First-principles data

1. Mn3Co2RhAs3 in Amm2, no. 38: r²SCAN heat of formation -0.36 eV atom⁻¹
2. sodium hexabromoplatinate(IV) (Na2PtBr6) in P-31m, no. 162: r²SCAN heat of formation -0.91 eV atom⁻¹ [experiment: Na2PtBr6 (phase not stated): formation enthalpy -221.8 kcal/mol (298 K)]
3. NaTaWH6 in F-43m, no. 216: r²SCAN heat of formation 0.00 eV atom⁻¹
4. ferrous metasilicate (FeSiO3) in C2/c, no. 15: r2SCAN+U heat of formation -2.48 eV atom⁻¹ [experiment: Fe2Si2O6 (ferrosilite, Pbca): formation enthalpy -2390.4 kJ/mol (298 K)]
5. ThV2O7 in P63/mmc, no. 194: r²SCAN heat of formation -3.02 eV atom⁻¹
6. RhPt4Al3 in Pbam, no. 55: PBE heat of formation -0.91 eV atom⁻¹
7. V3OS in Cmcm, no. 63: PBE heat of formation -1.00 eV atom⁻¹
8. CrHf(BO3)2 in P-1, no. 2: r2SCAN+U heat of formation -2.86 eV atom⁻¹
9. V3MnN in Pm-3m, no. 221: r²SCAN heat of formation -0.58 eV atom⁻¹
10. MnB2O4 in C2221, no. 20: r2SCAN+U heat of formation -2.45 eV atom⁻¹
11. germane (GeH4) in I-43m, no. 217: r2SCAN+D4 heat of formation 0.10 eV atom⁻¹
12. Sr2RhSbO6 in P21/c, no. 14: r2SCAN+rVV10 heat of formation -2.21 eV atom⁻¹